[a mean-field microkinetic model on RPBE//rev-vdW-DF2 (worse than guessing on published processes)] thermal ALD of WSi2 on Si-terminated tetragonal WSi2(112) from W(CO)6, then Si2H6, doses: 10 Pa for 2 s then 100 Pa for 10 s, with 5 s purges (remark: this model missed its lab check; growth from the precursor alone may be false; the model has no sink for the precursor's carbon, so any that stays limits growth; saturation is unsure, as dense layers rebuild the surface; no growth of WSi2; that may be false, as this functional puts deposition too far uphill): net per-cycle Si growth at 100 °C = 0.00 atoms/nm², net per-cycle W growth at 100 °C = 0.00 atoms/nm², net per-cycle Si growth at 200 °C = 0.00 atoms/nm², net per-cycle W growth at 200 °C = 0.00 atoms/nm², net per-cycle Si growth at 300 °C = 0.00 atoms/nm², net per-cycle W growth at 300 °C = 0.00 atoms/nm²